Simulation summary

At the optPBE-vdW level, a (110) surface slab of AsMn₂ (about 8 Å thick) (remark: doubtful) shows a net magnetic moment μ of 0.3 μB/atom.
At the HSE06 level, the (101̄0) facet of Mg₂RhSi (P6₃/mmc, #194) (7.2 Å film) (remark: doubtful: it includes the strain energy of another functional's geometry) shows a surface energy of 1.7 J m-2.